| formula | space group | case | theory | shortest Ce–O separation, defect charge 0 [angstrom] | Ce off-site displacement, q = 0 [angstrom] | shortest Ce–O separation, defect charge -1 [angstrom] | Ce off-site displacement, q = -1 [angstrom] |
|---|---|---|---|---|---|---|---|
| HfZrO₄ (HZO) | No. 4 | Ce_Zr, ordered alloy | DD-RSH-CAM | 2.11 | 0.09 | 2.20 | 0.12 |